Calculated properties

compound; case; functional; result
Au_3 supported on the 0.5 ML (2×1) phase of O chemisorbed in the threefold hollows of Mo(110); lowest-energy non-flat-lying structure; r2SCAN+rVV10; "minimum Au–Au distance within the cluster 2.62 angstrom; nearest-neighbour distance to surface Mo 2.70 angstrom; Bader net charge on the supported cluster (positive = electron-deficient) -0.71 e; sum of the Hirshfeld spin moments of the cluster atoms 0.0 μB; adhesion energy from a single-point free-cluster reference at the supported geometry (positive if bound) 5.82 eV"
Au_6 cluster on a 1T-SnS2 monolayer; most stable flat-lying geometry; r2SCAN+rVV10; "minimum Au–Au distance within the cluster 2.65 angstrom; nearest-neighbour distance to surface S 2.39 angstrom; Bader net charge on the supported cluster (positive = electron-deficient) 0.11 e; sum of the Hirshfeld spin moments of the cluster atoms 0.0 μB; adhesion energy from a single-point free-cluster reference at the supported geometry (positive if bound) 2.79 eV"